[DFT (r2SCAN)] Cs3KAg2P2 in Pm (remark: doubtful): ε_s = 12